Computed values

r2SCAN+U gives the (110) face of Mo1 O7 Y3 [No. 20] (outermost layer a half layer of O, subsurface 3 O, Y2Mo2, 3 O, 2 O and 2 O, from the bulk band edges) an electron affinity of 4.3 eV.

r2SCAN predicts that the (01-12) face of Al2 B2 Ba1 O7 [No. 155] (outermost layer B, subsurface O, from the bulk band edges) has an electron affinity of 0.5 eV.